Relaxed structures from a DFT study of the ligand transfer F* + B(NMe2)3 → NMe2* + BF(NMe2)2, which hands NMe2 to a top Ga atom (originally bonded to 3 F and 2 O) on fluorinated β-Ga2O3(010), with 11.6 F per nm²

They can include metastable forms and reference structures, such as a clean host or a free molecule. Learned potentials proposed many of the starting structures, and made any amorphous part.

A slab (BC6F32Ga48H18N3O56), relaxed in r2SCAN+rVV10 with the first 48 atoms held:
164
Lattice="11.595 0 0 -2.9132 11.8541 0 0 0 27.5" pbc="T T F"
F 0.421 1.846 6.002
F 6.207 1.847 6.006
F 2.45 10.017 6.001
F 8.243 10.016 6
F 1.438 5.93 6.186
F 7.235 5.929 6.186
F 4.337 5.929 6.371
F 10.134 5.93 6.371
Ga 0.072 5.023 7.224
Ga 5.868 5.022 7.224
Ga 2.802 6.839 7.224
Ga 8.6 6.838 7.224
F 1.545 0.019 7.572
F 7.342 0.02 7.572
Ga 1.18 1.976 7.566
Ga 6.975 1.976 7.567
O 1.456 3.825 7.609
F 4.438 3.794 7.647
O 7.253 3.825 7.608
F 10.237 3.793 7.646
O 1.418 8.035 7.608
O 7.216 8.034 7.609
F -1.565 8.067 7.646
F 4.232 8.066 7.645
Ga 1.692 9.885 7.566
Ga 7.489 9.884 7.566
F 1.327 11.842 7.574
F 7.126 11.844 7.573
O 0.003 5.939 8.832
O 2.871 5.923 8.832
O 5.801 5.938 8.832
O 8.669 5.922 8.832
O 2.711 2.022 8.922
O 8.508 2.022 8.923
Ga 2.882 4.02 8.894
Ga 8.68 4.019 8.893
Ga -0.009 7.841 8.893
Ga 5.79 7.84 8.894
O 0.161 9.838 8.921
O 5.959 9.839 8.92
Ga 4.268 1.071 9.055
Ga 10.066 1.071 9.054
O 0.104 1.823 9.086
O 5.9 1.823 9.087
O 2.77 10.037 9.085
O 8.567 10.038 9.085
Ga -1.396 10.79 9.053
Ga 4.402 10.79 9.053
Ga -0.031 4.844 10.318
Ga 5.767 4.851 10.324
Ga 2.91 7.008 10.324
Ga 8.699 7.014 10.316
O 4.162 3.971 10.374
O 9.955 3.974 10.383
O -1.285 7.887 10.373
O 4.51 7.894 10.373
O 1.542 3.844 10.469
O 7.342 3.855 10.472
O 1.332 8.002 10.467
O 7.13 8.02 10.469
O 4.264 0.061 10.59
O 10.067 0.074 10.603
Ga 1.339 1.855 10.562
Ga 7.145 1.86 10.556
Ga 1.529 10.003 10.551
Ga 7.323 10.014 10.564
O -1.39 11.798 10.583
O 4.408 11.801 10.586
Ga 2.994 4.067 11.891
Ga 8.79 4.09 11.905
O 0.057 5.848 11.872
O 5.857 5.886 11.859
O 2.803 5.976 11.861
O 8.607 6.004 11.864
Ga -0.108 7.765 11.885
Ga 5.678 7.801 11.894
O 2.803 2.081 11.983
O 8.598 2.096 11.988
O 0.082 9.762 11.971
O 5.87 9.791 11.984
Ga 4.376 1.076 12.141
O 0.179 1.968 12.084
O 5.975 1.965 12.067
O 2.702 9.89 12.059
O 8.482 9.905 12.087
Ga -1.495 10.759 12.11
Ga 4.297 10.786 12.136
Ga 10.169 1.082 12.166
O 4.227 4.121 13.376
O 9.994 4.124 13.432
Ga 0.055 4.818 13.393
Ga 5.846 4.896 13.4
Ga 2.807 6.966 13.404
Ga 8.597 7.058 13.371
O 4.427 7.738 13.366
O -1.342 7.759 13.363
Ga 7.265 1.913 13.538
O 1.629 3.891 13.543
O 7.396 3.938 13.522
O 1.257 7.927 13.52
O 7.023 7.977 13.522
Ga 1.42 9.937 13.526
O 7.253 0.018 13.623
Ga 1.485 1.884 13.552
Ga 7.191 9.986 13.58
O -1.436 11.842 13.593
O 1.417 11.833 13.624
O 10.132 0.027 13.682
F -0.048 2.118 14.782
O 2.922 2.068 14.846
F 5.721 2.125 14.757
O 8.667 2.126 14.845
O 0.014 9.736 14.843
F 2.945 9.726 14.76
F 8.778 9.654 14.782
O 5.743 9.776 14.845
Ga 3.16 3.916 14.889
Ga 8.822 3.997 14.9
F 0.084 5.923 14.864
F 2.791 5.894 14.898
F 5.875 5.969 14.892
F 8.588 6.001 14.852
Ga -0.25 7.886 14.867
Ga 5.491 7.934 14.882
Ga -1.391 10.914 15.191
Ga 4.3 0.845 15.271
Ga 10.075 0.969 15.326
Ga 4.367 11.006 15.269
F -2.863 11.764 16.043
H -0.004 3.811 16.302
F -0.128 11.838 16.286
F 5.838 11.831 16.291
N 5.782 0.003 16.42
F 3.897 4.052 16.48
F -0.793 7.733 16.526
F 4.746 7.793 16.464
F 9.01 4.232 16.619
H 6.886 1.811 16.746
H 1.772 10.049 16.745
H 1.518 4.5 16.932
F 10.397 1.885 17.153
C 0.503 4.167 17.191
C 6.329 1.072 17.314
C 2.325 10.789 17.315
H -0.044 5.039 17.563
H 5.51 1.567 17.843
H 3.146 10.297 17.845
H 1.654 11.237 18.05
H 6.996 0.622 18.05
B -0.125 1.905 18.089
N 0.576 3.111 18.181
H 7.935 10.691 18.335
H 9.659 0.107 18.647
N 0.058 0.727 18.832
H -1.319 11.161 18.842
H 2.133 0.98 18.998
C 7.711 11.567 18.955
H 2.454 3.527 19.056
C 1.356 0.278 19.294
C 1.392 3.475 19.324
H 1.091 4.463 19.685
H 7.633 11.234 19.996
H 1.257 2.763 20.135
H 1.382 0.154 20.383

A slab (C2F31Ga48H6NO56), relaxed in r2SCAN+rVV10 with the first 48 atoms held:
144
Lattice="11.595 0 0 -2.9132 11.8541 0 0 0 27.5" pbc="T T F"
F 0.421 1.846 6.002
F 6.207 1.847 6.006
F 2.45 10.017 6.001
F 8.243 10.016 6
F 1.438 5.93 6.186
F 7.235 5.929 6.186
F 4.337 5.929 6.371
F 10.134 5.93 6.371
Ga 0.072 5.023 7.224
Ga 5.868 5.022 7.224
Ga 2.802 6.839 7.224
Ga 8.6 6.838 7.224
F 1.545 0.019 7.572
F 7.342 0.02 7.572
Ga 1.18 1.976 7.566
Ga 6.975 1.976 7.567
O 1.456 3.825 7.609
F 4.438 3.794 7.647
O 7.253 3.825 7.608
F 10.237 3.793 7.646
O 1.418 8.035 7.608
O 7.216 8.034 7.609
F -1.565 8.067 7.646
F 4.232 8.066 7.645
Ga 1.692 9.885 7.566
Ga 7.489 9.884 7.566
F 1.327 11.842 7.574
F 7.126 11.844 7.573
O 0.003 5.939 8.832
O 2.871 5.923 8.832
O 5.801 5.938 8.832
O 8.669 5.922 8.832
O 2.711 2.022 8.922
O 8.508 2.022 8.923
Ga 2.882 4.02 8.894
Ga 8.68 4.019 8.893
Ga -0.009 7.841 8.893
Ga 5.79 7.84 8.894
O 0.161 9.838 8.921
O 5.959 9.839 8.92
Ga 4.268 1.071 9.055
Ga 10.066 1.071 9.054
O 0.104 1.823 9.086
O 5.9 1.823 9.087
O 2.77 10.037 9.085
O 8.567 10.038 9.085
Ga -1.396 10.79 9.053
Ga 4.402 10.79 9.053
Ga -0.029 4.849 10.322
Ga 5.767 4.853 10.325
Ga 2.904 7.008 10.325
Ga 8.7 7.012 10.321
O 4.163 3.972 10.372
O 9.957 3.976 10.375
O -1.286 7.885 10.375
O 4.508 7.89 10.371
O 1.543 3.847 10.471
O 7.34 3.854 10.47
O 1.331 8.007 10.47
O 7.128 8.014 10.471
O 4.261 0.062 10.592
O 10.066 0.063 10.589
Ga 1.345 1.857 10.563
Ga 7.143 1.856 10.554
Ga 1.529 10.004 10.554
Ga 7.327 10.004 10.563
O -1.395 11.797 10.588
O 4.409 11.797 10.59
Ga 3 4.069 11.892
Ga 8.789 4.088 11.893
O 0.067 5.859 11.871
O 5.863 5.882 11.865
O 2.808 5.979 11.865
O 8.604 6.001 11.871
Ga -0.117 7.773 11.892
Ga 5.671 7.792 11.892
O 2.801 2.082 11.985
O 8.596 2.094 11.976
O 0.075 9.767 11.977
O 5.871 9.779 11.985
Ga 4.373 1.077 12.144
Ga 10.171 1.092 12.125
O 0.182 1.97 12.086
O 5.974 1.964 12.065
O 2.698 9.896 12.065
O 8.49 9.89 12.085
Ga -1.499 10.769 12.125
Ga 4.298 10.783 12.143
O 4.242 4.113 13.366
O 10.025 4.113 13.379
Ga 0.074 4.837 13.4
Ga 5.864 4.884 13.406
Ga 2.807 6.977 13.406
Ga 8.597 7.024 13.399
O -1.354 7.75 13.375
O 4.43 7.748 13.366
Ga 7.259 1.918 13.534
O 1.637 3.892 13.547
O 7.42 3.928 13.527
O 1.251 7.932 13.528
O 7.035 7.97 13.547
Ga 1.413 9.942 13.536
O 1.453 0.002 13.613
O 7.26 0.021 13.628
O 10.134 0.004 13.613
Ga 1.479 1.898 13.565
Ga 7.193 9.963 13.565
O 1.412 11.839 13.629
O 2.925 2.072 14.849
F 5.726 2.126 14.757
O 8.678 2.111 14.835
F -0.088 2.153 14.818
O -0.005 9.748 14.838
F 2.946 9.736 14.759
F 8.76 9.709 14.817
O 5.747 9.789 14.849
Ga 3.183 3.92 14.887
Ga 8.926 3.967 14.88
F 0.086 5.923 14.878
F 2.796 5.89 14.887
F 8.585 5.939 14.876
F 5.876 5.97 14.887
Ga -0.26 7.893 14.879
Ga 5.49 7.941 14.887
Ga 10.079 0.923 15.219
Ga -1.406 10.937 15.22
Ga 4.301 0.849 15.281
Ga 4.372 11.013 15.28
F 11.59 0.003 16.076
F 8.816 0.016 16.296
F -0.141 11.844 16.296
N 5.795 0.006 16.427
F 3.95 4.062 16.453
F 9.522 4.1 16.516
F -0.889 7.761 16.503
F 4.726 7.798 16.454
H 6.893 1.815 16.747
H 1.788 10.05 16.754
C 6.344 1.077 17.321
C 2.335 10.792 17.326
H 5.528 1.569 17.855
H 3.154 10.304 17.861
H 7.018 0.627 18.051
H 1.661 11.243 18.054
